Computed values

At the r2SCAN ΔSCF level, a Zn atom (neighbours O at 1.82, 1.90 and 1.92 Å; nearest metal In at 3.01 Å; 2.4 Å from the defect) at an O vacancy (charge +2; the missing O was bonded to 2 In and 1 Zn; nearest metals In at 2.3 Å, Zn at 2.4 Å, In at 2.6 Å, Zn at 2.9 Å and In at 3.1 Å) in amorphous 4:1:1 indium-gallium-zinc oxide (remark: not checked against measurements; a learned potential made the glass; without the cell's charged background, about 0.2 eV higher per unit of positive charge) shows a Zn 2p binding energy relative to the average for zinc in the defect-free film of 0.59 eV.
At the r2SCAN meta-GGA level, an O atom (bonded to 2 In and 1 Zn; 3.42 Å from the defect) at an O vacancy holding one H (charge -1; as H on metal; the missing O was bonded to 1 In and 3 Zn; nearest metals Zn at 1.9 Å, Zn at 2.0 Å, Zn at 2.1 Å, In at 2.6 Å and Zn at 3.1 Å) in amorphous indium-zinc oxide (1:5 In:Zn) (remark: not checked against measurements; a learned potential made the glass; metals trap two of the electrons, and in HSE06 such forms are almost never as stable as charge +1; without the cell's charged background, about 0.2 eV higher per unit of positive charge; with the core hole its sign may differ) shows an initial-state contribution to the O 1s binding energy shift from the average over O atoms in the defect-free film of -0.33 eV and an initial-state O 1s core-level binding energy shift relative to the same atom in the defect-free structure of -0.05 eV.
According to r2SCAN meta-GGA, an In atom (with a share of the trapped electrons; neighbours O at 2.09, 2.17 and 2.23 Å; nearest metal Zn at 2.62 Å; 2.74 Å from the defect) at interstitial H (charge -1; as a hydroxyl; nearest metals Zn at 2.3 Å, Zn at 2.5 Å, Zn at 2.7 Å, In at 2.7 Å and In at 2.7 Å) in amorphous indium-zinc oxide (1:3 In:Zn) (remark: not checked against measurements; a learned potential made the glass; it may ionize in a larger cell; metals trap two of the electrons, and in HSE06 such forms are almost never as stable as charge +1; without the cell's charged background, about 0.2 eV higher per unit of positive charge; with the core hole its sign may differ) has an initial-state contribution to the In 1s binding energy shift from the average over In atoms in the defect-free film of 0.12 eV and an initial-state In 1s core-level binding energy shift relative to the same atom in the defect-free structure of -0.35 eV.
At the ωB97X-D3(BJ) level, the gas-phase ligand exchange TiF4 + GeH4 → TiHF3 + GeH3F shows a r_Ti–H (new bond in product 1) of 1.67 Å, a Mayer bond order of the new Ti-H bond in the first product of 0.97, a Hirshfeld partial charge on the Ti atom of the first product of 0.75 e, a Ge-F bond length in the second product (bond formed by the reaction) of 1.75 Å, a Mayer's bond order for the new germanium-fluorine bond in the second-listed product of 0.92 and a Hirshfeld (stockholder) charge on the second product's Ge atom of 0.41 e.
According to r2SCAN ΔSCF on r2SCAN+rVV10 geometries, a Ti atom (in Cl3Ti; bonded to 3 Cl, and to 3 O of the surface) of the adsorbed product of the step O-H* + TiCl4 → O-TiCl3* + HCl on amorphous Ta2O5 with 4.7 OH per nm² (coverage 0.79 per nm²) (remark: its lab check passed, but had no case like this; one small patch, and a learned potential made the glass; the surface is metastable, as it has a lower form; its calibration, in a metal, may not carry over; the product may have lower forms; less sure, as electrons probably drifted into a level that the hole pulls down; less sure for a transition metal in a compound) has a binding energy E_b of the titanium 2p3/2 level with respect to the vacuum level of the surface without adsorbates (calibrated to one measured line) of 462.85 eV.
According to optB88-vdW on rev-vdW-DF2 geometries, an ordered monolayer of the thiol C11H25NS (R-SH → RS* + ½ H2, R = 11-aminoundecyl) on clean Cu(100) (remark: this kind of calculation missed its lab check; without the metal adatoms that real thiolates bind) has a most stable coverage by energy per molecule (among 3.94, 4.51 and 5.26) of 5.26 molecules/nm².
At the r2SCAN meta-GGA level, an In atom (with a share of the trapped electrons; neighbours O at 2.14, 2.16, 2.18 and 2.32 Å; nearest metal Ga at 2.58 Å; 4.2 Å from the defect) at interstitial H (charge -1; as a hydroxyl; nearest metals Zn at 2.5 Å, Ga at 2.5 Å, Zn at 2.6 Å, Ga at 2.7 Å and Zn at 2.8 Å) in amorphous 1:1:2 indium-gallium-zinc oxide (remark: such values missed their lab check, which had only other elements; a learned potential made the glass; metals trap two of the electrons, and in HSE06 such forms are almost never as stable as charge +1; includes a lasting rearrangement of the glass) shows a ¹¹⁵In C_Q of 243 MHz and an EFG asymmetry parameter η of 0.68.
According to r2SCAN meta-GGA, an In atom (bonded to 6 O; 3.38 Å from the defect) at interstitial H (charge -1; as a hydroxyl; nearest metals In at 2.6 Å, Zn at 2.8 Å, In at 2.8 Å, In at 2.9 Å and In at 3.0 Å) in amorphous 3:1:1 indium-gallium-zinc oxide (remark: not checked against measurements; a learned potential made the glass; it may ionize in a larger cell; metals trap two of the electrons, and in HSE06 such forms are almost never as stable as charge +1; includes a lasting rearrangement of the glass; without the cell's charged background, about 0.2 eV higher per unit of positive charge; with the core hole its sign may differ) has an initial-state contribution to the In 1s binding energy shift from the average over In atoms in the defect-free film of -0.05 eV and an initial-state In 1s core-level binding energy shift relative to the same atom in the defect-free structure of -0.17 eV.
At the r2SCAN+rVV10 level, a rearranged form of fluorinated α-Al2O3(1-102), with terminal F and bridging F, after adsorbing 4.9 HF per nm² (1.22 nm² cell) (remark: a rebuilt layer, which a real surface needn't reach; from a provisional projection) shows a mean ICOHP of the intact back bonds to F, O before the modification (lifted surface Al bonded to 3 F of the added atoms) of -5.11 eV and a mean ICOHP of the intact back bonds to F, O after the modification (lifted surface Al bonded to 3 F of the added atoms) of -5.48 eV.
According to harmonic transition-state theory on RPBE//rev-vdW-DF2, the reaction Ru(acac)(CO)* → Ru(CO)* + acac* on Al/Ru-terminated RuAl(110) (acac: acetylacetonate) (remark: the saddle has no imaginary mode on a rigid slab) has a log10(k_1/s⁻¹), forward step, T = 200 °C of 5.8, a log10(k_1/s⁻¹), forward step, T = 300 °C of 7.1, a log10(k_1/s⁻¹), forward step, T = 400 °C of 8.1 and a log10 k_b (s⁻¹ per site, unit coverages) at 300 °C of 10.6.
According to RPBE ΔSCF on r2SCAN+rVV10 geometries, a Cl atom (in Cl2OW; bonded to W, and to Si and Co of the surface) of reacted WOCl4 (split into Cl2OW (on Co and Si), Cl (on Si) and Cl (on Co and Si)) on clean CoSi2(111) with the surface stacking sequence Si/Co/Si (surface coverage 0.91 nm⁻²) (remark: its lab check passed, but had no case like this; other products may be lower) has an E_B(Cl 2p3/2) (E_F = 0, calibrated to one experimental line) of 199.16 eV.
According to r2SCAN-D4/SMD//B3LYP-D4 with 12 explicit outer waters, the aqueous equilibrium [Ce(C2O4)(H2O)6]²⁺ + C2O4²⁻ ⇌ [Ce(C2O4)2(H2O)5] + H2O (ligand, in any protonation state: oxalate) (remark: the same calculation in ωB97M-V/SMD missed its lab check; the method's mean absolute error on like measurements is 2.9 log units) has a log10 of the stability constant at 25 °C of 9.1.
According to HSE06 hybrid DFT, substitutional F on the N site next to a H interstitial in hexagonal GaN (total magnetic moment 0 μB for q = +3 and 1 μB for q = +2) (remark: one charge is never the lowest (negative U); the pair isn't bound at some charges; one vibration describes it poorly; such barriers missed their lab check, and real ones can be far lower) has a classical thermal barrier for hole capture from the 1D configuration-coordinate model, starting charge state +2 of 0.48 eV.
At the DLPNO-CCSD(T)/CBS//B3LYP-D4 plus ωB97M-V/SMD solvation level, the oxidative attack of H2O2 on the In–P bond of the In(OH)2(H2O)–PH2 cluster model of InP in water (1 further explicit water, etchant at 1 mol/L, multistep oxidation) (remark: this method missed its lab check; includes the metal's uptake of water; the metal may hold too few waters) shows a free energy of the In–P bond-breaking transition state TS4 relative to the isolated reactants at 25 °C of -281.1 kJ mol⁻¹ and a Gibbs free energy of the product complex relative to the separated reactants at 25 °C of -313.7 kJ mol⁻¹.
According to ωB97X-D3(BJ), the reactant complex of the gas-phase ligand exchange Mo((CH3)3CN)2Cl2 + SiH3N(CH3)2 → Mo((CH3)3CN)2(N(CH3)2)Cl + SiH3Cl (spin multiplicity 1) has a length of the Mo–Cl bond that is cleaved in the reaction of 2.37 Å, a Mo–Cl Mayer BO (bond cleaved in the reaction) of 0.85, a length of the Si–N bond that is cleaved in the reaction of 1.80 Å, a Si–N Mayer BO (bond cleaved in the reaction) of 0.84, a separation of the molybdenum and nitrogen atoms between which the reaction forms a bond of 2.40 Å and a Mo-N MBO (bond formed on reaction) of 0.34.
At the r2SCAN-D4//ωB97X-D3(BJ) level, the product complex of the gas-phase protolysis RuCp2 + HBr → RuCpBr + CpH (spin multiplicity 1) (remark: not checked against measurements) shows a ΔH_298 with respect to the isolated reactants of 14.0 kJ mol⁻¹.
According to HSE06 hybrid DFT, a vacant O site near the interface between SiO2 and relaxed Si0.5Ge0.5(001) (0.0 Å deep in the a-SiO2 layer measured from interface 1, bonded to 2 Si) (remark: one site in one model; this method missed its lab check) has an isotropic Si-29 hyperfine coupling constant of the atom with the largest spin density, charge state -1 of -733.6 MHz.
At the r2SCAN-D4//ωB97X-D3(BJ) level, dissociative electron ionisation of an isolated Cr(CO)4(NH3) molecule into Cr(CO)3(NH3)⁺, neutral CO and 2 outgoing electrons (remark: not checked against measurements; a ground state's spin is unsure) shows a 0 K thermochemical threshold energy of 8.53 eV.
According to RPBE, ZnS (P63mc) (B4 structure, tensile axis ∥ [0001], uniaxial stress state) has a true stress at 11% elongation of 8.55 GPa, a true stress at 12.5% elongation of 8.29 GPa and a true stress at 15% elongation of 6.25 GPa.
According to TASK, an As dangling bond (backed by three Ga) with added H near the interface of HfO2 on GaAs(110) (1.1 Å into the GaAs from interface 2, the lower (110) face of GaAs against HfO2) (remark: one site in one model; a metastable level in HSE06; a lower structure may be missing; the passivant doesn't stay bonded at the defect; the defect moves or rebonds away from this site; a nearby site is lower; a lower state of another sort isn't counted; includes a wider rearrangement of the stack; its depth differs with its charge; the same calculation in HSE06 missed its lab check) has an ε(-1/-2) − E_VBM, GaAs of 1.45 eV.
According to r2SCAN meta-GGA, I-doped wurtzite CdSe (P6₃mc) with 6.25% of the Se sites replaced by I (1.1×10²¹ cm⁻³) (neutral dopant repeated periodically, cell clamped at the dopant-free r2SCAN+rVV10 lattice, SO coupling ignored) (remark: not checked against measurements) has a host-core-aligned shift of the valence band maximum (VBM) with doping of -0.044 eV, a spectral weight P_Km(k) of the valence band edge state of 89 %, an I contribution to the valence band maximum of 0.9 %, a change in CBM energy due to doping, with the host atom cores as reference of -0.054 eV, a spectral weight retained by the conduction band edge of 98 % and a CBM weight on I of 1.5 %.
According to DD-RSH-CAM, substitutional Gd on the B site in zinc-blende BP (remark: not converged with the cell's size) has an emission linewidth at 300 K for electron capture by the +1 charge state of 0.22 eV.
At the HISS level, the N interstitial near the SiO2/Si(001) interface (model 2) (1.3 Å deep on the Si side of interface 1, 3 Si bonds for q = +1, 3 Si bonds for q = -1, E_F = E_VBM(Si), μ from N2 molecules) (remark: one site in one model; not checked against measurements) shows a formation energy (q = +1) of -1.14 eV.
At the r2SCAN meta-GGA level, an In atom (bonded to 6 O; 2.76 Å from the defect) at interstitial H (charge +1; as a hydroxyl; nearest metals In at 2.5 Å, In at 2.5 Å, In at 2.8 Å, In at 3.0 Å and In at 3.1 Å) in amorphous indium-gallium oxide (2:1 In:Ga) (remark: such values missed their lab check, which had only other elements; a learned potential made the glass; the sign means little, as η is near 1) shows a ¹¹⁵In C_Q of 277 MHz and an EFG asymmetry parameter η of 0.90.
At the HISS level, substitutional Br on the O site in bixbyite In2O3 (total magnetic moment 0 μB for q = +3 and 1 μB for q = +2) (remark: a lower electronic state was found; such values missed their lab check) shows a vertical optical emission energy, conduction band to defect, charge +3 before capture of 0.43 eV.
At the harmonic transition-state theory on optB88-vdW//rev-vdW-DF2 level, SiH2I2* → SiHI2* + H* on Ru/Si-terminated CsCl-type RuSi(110) with 7.2 Cl/nm² preadsorbed (slab area 0.97 × 10⁻¹⁴ cm² per cell) (remark: the same calculation in rev-vdW-DF2 missed its lab check on clean surfaces' barriers; the surface itself rearranges; the layer rearranges into a higher form than its reference, and a lower one may exist; any barrier to entering the layer is left out) shows a log10 of the reactive sticking probability at 300 °C, assuming no blocking by the layer of -6.8.
At the ωB97M-V/SMD//B3LYP-D4 level, the first intermediate in the aqueous cleavage of the Si-N bond of Si(NH2)F2-N(SiH3)2 (a cluster model of silicon nitride) by H3PO4 (3 further explicit waters, etchant at 1 mol/L, associative path; at this point: adduct) shows a Wiberg bond index of the newly formed Si–O bond of 0.42.
According to PBE0-D3(BJ)/SMD//B3LYP-D4, Hf–O bond cleavage by HCl in the hafnium silicate cluster model Hf(OSiH3)2(OH)-OSiH3 in aqueous solution (3 more waters included explicitly, 1 mol dm⁻³ etchant with its components already associated, metal first takes up the new ligand) (remark: this method missed its lab check; includes the metal's uptake of water; the metal may hold too few waters; forms with a further bridge, which can be much lower, were left out) has a Gibbs free energy of the product complex relative to the separated reactants at 25 °C of -39.3 kJ mol⁻¹.
According to r2SCAN meta-GGA, substitutional Be on the Al site next to substitutional Ge on the Al site in wurtzite AlN (charge +1, C1 symmetry, atom: the defect's Be, with 3 N as neighbours) has a largest principal self-force constant with all other atoms frozen of 15.0 eV/Å², a second-largest eigenvalue of the single-atom Hessian (all other atoms frozen) of 12.0 eV/Å² and a minimum principal value of the onsite force-constant tensor Φ_ii (all other atoms clamped) of 6.54 eV/Å².
According to RPBE//rev-vdW-DF2, the reaction AlH3(N(CH3)3)* → AlH2(N(CH3)3)* + H* on Al-terminated Al3Ti(110) precovered with 3.6 N(CH3)2 per nm² (slab area 1.4 × 10⁻¹⁴ cm² per cell) (remark: the layer rearranges into a higher form than its reference, and a lower one may exist; it binds differently on the clean surface) has a transition-state destabilization relative to the clean surface, both energies referenced to the gas (positive = less stable) of 1.65 eV.
At the HSE06 hybrid DFT level, substitutional Ga on the Zr site next to substitutional Nb on the Zr site in monoclinic ZrO2 (P21/c) (charge +1, spin 1/2, about C1 symmetry, nucleus: Zr with 7 O at 2.04 to 2.31 Å, 2.31 Å from the atom with the most spin) (remark: a lower, rearranged state exists; the isotropic part lacks core polarization) shows an axial hyperfine parameter b of ⁹¹Zr (defined by A∥ = a + 2b) of 0.59 MHz.
At the RPBE level, Co substituting for Ru at the coincidence interface of RuAl(110) with N-terminated TiN(111) (one solute atom per 1.64 nm², matched at 13:21 surface cells, rotated by 11.3°, TiN strained by 1.7% and -1.2%) (remark: not checked against measurements; an idealized interface, with no sites tried inside the TiN) shows a ΔE_seg for the lowest-energy segregation site, bulk RuAl substitutional reference (negative = attractive) of -0.45 eV.